crystal, space group, system, functional, volume [Å³ per atom]
ordered Cd₀.₅Hg₀.₅S, R3m, under biaxial strain of +1.2% in the (0001) plane, PET-OMAD-S (machine-learned potential), 25.3